First-principles data

binary-encounter-Bethe (BEB) theory on Hartree-Fock orbitals with an ωB97M-V threshold run on gaseous Ga(allyl)Me2, name: (allyl)dimethylgallium (remark: not checked against measurements) finished: total electron ionization cross section at 10 eV = 0.327 Å², total electron ionization cross section at 12 eV = 0.976 Å², total electron ionization cross section at 15 eV = 2.36 Å², total electron ionization cross section at 20 eV = 6.05 Å², total electron ionization cross section at 30 eV = 11.2 Å², total electron ionization cross section at 50 eV = 15.6 Å²